monoclinic C8H8O3S [P2_1/c] by r2SCAN+rVV10 -> number of 3p electrons per sulfur atom in filled states 1.7, centroid of the occupied S 3p PDOS (E_VBM = 0) -6.54 eV
C10H13CuN3O6 [P-1] by r2SCAN+rVV10 -> number of 2p electrons per nitrogen atom in filled states 3.5, centroid of the occupied N 2p PDOS (E_VBM = 0) -4.93 eV, number of 1s electrons per hydrogen atom in filled states 0.6, centroid of the occupied H 1s PDOS (E_VBM = 0) -6.19 eV, number of 3d electrons per copper atom in filled states 9.3, centroid of the occupied Cu 3d PDOS (E_VBM = 0) -1.98 eV
tetragonal silica [I4/mcm] by r2SCAN -> number of 3p electrons per silicon atom in filled states 0.9, centroid of the occupied Si 3p PDOS (E_VBM = 0) -4.77 eV, number of 2p electrons per oxygen atom in filled states 5.2, centroid of the occupied O 2p PDOS (E_VBM = 0) -2.88 eV
monoclinic Ni2RhSb [C2/m] by r2SCAN -> number of 3d electrons per nickel atom in filled states 8.9, occupied Ni 3d band center relative to the Fermi level -1.80 eV, number of 4d electrons per rhodium atom in filled states 8.5, occupied Rh 4d band center relative to the Fermi level -2.93 eV, number of 5s electrons per antimony atom in filled states 1.5, occupied Sb 5s band center relative to the Fermi level -11.13 eV
monoclinic SnIr3Te5 [P2/m] by r2SCAN -> number of 5s electrons per tin atom in filled states 1.6, occupied Sn 5s band center relative to the Fermi level -7.79 eV, number of 5p electrons per tin atom in filled states 2.5, occupied Sn 5p band center relative to the Fermi level -3.63 eV, number of 5d electrons per iridium atom in filled states 8.0, occupied Ir 5d band center relative to the Fermi level -3.58 eV
rhombohedral Ti4SnC2 [R-3m] by r2SCAN -> number of 3d electrons per titanium atom in filled states 2.8, occupied Ti 3d band center relative to the Fermi level -2.28 eV, number of 5s electrons per tin atom in filled states 1.4, occupied Sn 5s band center relative to the Fermi level -7.80 eV, number of 5p electrons per tin atom in filled states 2.9, number of 2p electrons per carbon atom in filled states 3.4
rhombohedral TiNb3Fe8 [R3m] by r2SCAN -> number of 3d electrons per titanium atom in filled states 2.8, occupied Ti 3d band center relative to the Fermi level -2.09 eV, number of 4d electrons per niobium atom in filled states 4.4, occupied Nb 4d band center relative to the Fermi level -2.35 eV, number of 3d electrons per iron atom in filled states 6.7, occupied Fe 3d band center relative to the Fermi level -2.69 eV
triclinic C5H8N12O5 [P-1] by r2SCAN+rVV10 -> number of 2p electrons per nitrogen atom in filled states 3.2, centroid of the occupied N 2p PDOS (E_VBM = 0) -4.88 eV
monoclinic La2Mn3Sb3O14 [C2/m] by r2SCAN+U -> number of 5s electrons per antimony atom in filled states 0.7, centroid of the occupied Sb 5s PDOS (E_VBM = 0) -9.58 eV, number of 5p electrons per antimony atom in filled states 1.1, centroid of the occupied Sb 5p PDOS (E_VBM = 0) -6.33 eV, number of 2p electrons per oxygen atom in filled states 5.0, centroid of the occupied O 2p PDOS (E_VBM = 0) -3.76 eV
trigonal Rb3PbNp2O9 [P-3m1] by r2SCAN+U -> number of 4p electrons per rubidium atom in filled states 5.9, centroid of the occupied Rb 4p PDOS (E_VBM = 0) -9.57 eV, number of 6s electrons per lead atom in filled states 1.4, centroid of the occupied Pb 6s PDOS (E_VBM = 0) -6.58 eV, number of 6p electrons per lead atom in filled states 0.9, centroid of the occupied Pb 6p PDOS (E_VBM = 0) -4.00 eV
tetragonal ScTiAg4 [P4/mmm] by r2SCAN -> number of 3d electrons per scandium atom in filled states 1.9, occupied Sc 3d band center relative to the Fermi level -2.11 eV, number of 3d electrons per titanium atom in filled states 2.9, occupied Ti 3d band center relative to the Fermi level -1.47 eV, number of 4d electrons per silver atom in filled states 9.8, occupied Ag 4d band center relative to the Fermi level -5.34 eV
monoclinic GeV2S4 [C2/m] by r2SCAN -> number of 4s electrons per germanium atom in filled states 1.8, occupied Ge 4s band center relative to the Fermi level -7.01 eV, number of 4p electrons per germanium atom in filled states 1.8, number of 3d electrons per vanadium atom in filled states 3.7, occupied V 3d band center relative to the Fermi level -2.05 eV, number of 3p electrons per sulfur atom in filled states 4.6
monoclinic C8H20Cl4CuN2O4 [P2_1/c] by r2SCAN+rVV10 -> number of 2p electrons per nitrogen atom in filled states 3.9, centroid of the occupied N 2p PDOS (E_VBM = 0) -8.07 eV, number of 1s electrons per hydrogen atom in filled states 0.6, centroid of the occupied H 1s PDOS (E_VBM = 0) -6.46 eV, number of 3d electrons per copper atom in filled states 9.4, centroid of the occupied Cu 3d PDOS (E_VBM = 0) -2.16 eV
tetragonal Ba13Sn8Si6P22 [I-42m] by r2SCAN+rVV10 -> number of 5p electrons per barium atom in filled states 6.0, centroid of the occupied Ba 5p PDOS (E_VBM = 0) -13.39 eV, number of 5s electrons per tin atom in filled states 1.6, centroid of the occupied Sn 5s PDOS (E_VBM = 0) -6.38 eV, number of 5p electrons per tin atom in filled states 2.4, number of 3p electrons per silicon atom in filled states 2.5
tetragonal LaPtGa2Ge [I4mm] by r2SCAN -> number of 4p electrons per germanium atom in filled states 2.7, occupied Ge 4p band center relative to the Fermi level -3.17 eV
Pt3Ge4 [C2/m] by r2SCAN -> number of 5d electrons per platinum atom in filled states 8.9, occupied Pt 5d band center relative to the Fermi level -4.06 eV, number of 4s electrons per germanium atom in filled states 1.5, occupied Ge 4s band center relative to the Fermi level -8.67 eV, number of 4p electrons per germanium atom in filled states 2.6, occupied Ge 4p band center relative to the Fermi level -3.97 eV